C15 TaV2 (Fd-3m, #227), -2% uniaxial strain along [110] | HSE06 hybrid DFT (remark: without LO-TO splitting) | highest optical phonon frequency at Γ 329 cm-1
Ca2Zn3S4Se (I-4m2, #119) | MACE-MPA-0+D3(BJ) (machine-learned potential) (remark: without LO-TO splitting) | highest optical phonon frequency at Γ 333 cm-1
LuGa2Ge2 (I4/mmm, #139) | PET-OMAD-S (machine-learned potential) (remark: without LO-TO splitting) | highest optical phonon frequency at Γ 244 cm-1
YGa2 (Cmcm, #63), on the lattice of ScGa2 | DFT (PBEsol) (remark: without LO-TO splitting) | highest optical phonon frequency at Γ 273 cm-1
In2GaAl2N5 (R3m, #160) | DFT (PBEsol) (remark: without LO-TO splitting) | highest optical phonon frequency at Γ 811 cm-1
CdZn4SeTe4 (R3m, #160) | Stillinger-Weber (force field) (remark: without LO-TO splitting) | highest optical phonon frequency at Γ 299 cm-1
Ca5Te3SSe (Cm, #8), on the lattice of Sr5Te3SSe | HSE06 hybrid DFT (remark: without LO-TO splitting) | highest optical phonon frequency at Γ 204 cm-1
ScInS2 (R3m) | PET-OMAD-S (machine-learned potential) (remark: without LO-TO splitting) | highest optical phonon frequency at Γ 314 cm-1
Ru2CuAl3 (Amm2, #38) | PET-OMat-S (machine-learned potential) (remark: doubtful: it relaxed to a cell whose proportions differ from the given one's by over 8%; without LO-TO splitting) | highest optical phonon frequency at Γ 432 cm-1
Ta4Au (Fmmm, #69), -3% biaxial strain in the (010) plane, other dimensions held | EAM (force field) (remark: doubtful: it relaxed to a cell whose proportions differ from the given one's by over 8%; without LO-TO splitting) | highest optical phonon frequency at Γ 186 cm-1
TaVSn2 (I4mm, #107), at 3 GPa | DFT (PBEsol) (remark: without LO-TO splitting) | highest optical phonon frequency at Γ 230 cm-1
TaRu5 (Cmmm, #65) | DFT (PBEsol) (remark: without LO-TO splitting) | highest optical phonon frequency at Γ 240 cm-1
SrYInSnO6 (R3, #146) | r2SCAN+D3(BJ)-ATM (remark: without LO-TO splitting) | highest optical phonon frequency at Γ 645 cm-1
V6CuAu (Pm-3, #200) | DFT (PBEsol) (remark: without LO-TO splitting) | highest optical phonon frequency at Γ 250 cm-1
SrSnS2 (R-3m, #166) | r2SCAN meta-GGA (remark: without LO-TO splitting) | highest optical phonon frequency at Γ 243 cm-1
Ni3TeO6-type ScSbMn2O6 | PET-OMat-S (machine-learned potential) (remark: not the ground state; without LO-TO splitting) | highest optical phonon frequency at Γ 677 cm-1